Formula, Space group, Functional, Result
B2 ZnCu, -, r2SCAN meta-GGA, electronic DOS in a window of about ±0.4 eV centered on the Fermi energy 0.229 states/eV per atom; Γ-point frequency of the computational cell's topmost phonon branch 234.1 cm-1
MgCu2Te2, R-3m, DFT (PBEsol), computed min. direct gap 0.691 eV
B1 MgS, -, PET-OMat-S (machine-learned potential), relative energy vs. the P42/mnm polymorph -30.18 meV atom⁻¹
Al1 N3 W1, "Ama2, No. 40", DD-RSH-CAM, computed min. direct gap 3.550 eV